Simulation summary

Calculations on OH on fluorinated m-ZrO2(-111), surface F density 18.0 × 10¹⁴ cm⁻² (intact molecule, surface coverage 0.75 nm^-2) with HSE06-D3//r2SCAN+rVV10 (remark: not checked against measurements; the surface is metastable, as it has a lower form) yield an adsorption energy (negative if bound) of -0.66 eV.
Calculations on gaseous ZrF4(CO) (name: carbonyltetrafluorozirconium) with ωB97X-D3(BJ) yield a shortest Zr-F distance (center to ligand) of 1.900 Å, a longest Zr-F distance (center to ligand) of 1.912 Å, a Zr-C distance of 2.724 Å, a smallest C-Zr-F angle of 76 degrees, a largest C-Zr-F angle of 180 degrees and a smallest F-Zr-F angle of 104 degrees.
With LAK + Landauer transport, we obtain for the Al-decorated Σ5 (310)[001] symmetric tilt grain boundary in bcc Mo (dopant on Mo site, 6.37 dopant atoms/nm²) (remark: the same calculation in r2SCAN missed its lab check on pure metals' clean boundaries; the solute changed the boundary's structure; may not be converged) a specific resistance added to the clean boundary's of 0.993 fΩ m², a specific resistance of 1.70 fΩ m², a mean electron reflection probability of 66.8 % and a Landauer conductance per area of 0.3937 ×10¹⁵ S/m².
With r2SCAN+rVV10, we obtain for an O atom (bonded to 3 W of the surface) of adsorbed atomic O on uncovered (110) face of tungsten (θ = 0.88 nm⁻²) a shortest bond length O-W (to the surface) of 2.05 Å, a longest bond length O-W (to the surface) of 2.06 Å and a height above the adsorbate-free surface's top heavy atom of 1.2 Å.